formula	case	method	remark	result
CH3O on Br/Mo(110) at an Br precoverage of 5.3 atoms/nm²	in-plane cell area 1.12 nm²	rev-vdW-DF2	this method missed its lab check on clean surfaces; the layer rearranges into a higher form than its reference, and a lower one may exist	formation energy w.r.t. CH4(g) + H2O(g) + H2(g) -0.18 eV; change in adsorbate binding energy from the clean surface (positive = weakened, negative = strengthened) 0.35 eV
fluorine incorporated in place of oxygen in an amorphous InGaZnO4 network quenched at 3 kelvin per picosecond	site average, E_F at the conduction-band edge, referenced to ½F2 and ½O2	HSE06 (relaxed in HSE06)	a learned potential made the glass; not checked against measurements; some sites trap no further electrons	E_f (q = +1) -0.69 eV
Ir(CH3NC(CH3)NCH2) adsorbed on Ir(111)	-	RPBE//rev-vdW-DF2	the same calculation in rev-vdW-DF2 missed its lab check	E_f (vs. Ir(s), CH4(g), NH3(g), H2(g)) 6.44 eV
CCHCH(O)CCC adsorbed on Ru(10-11)	-	rev-vdW-DF2	this method missed its lab check	formation energy w.r.t. CH4(g) + H2O(g) + H2(g) 6.51 eV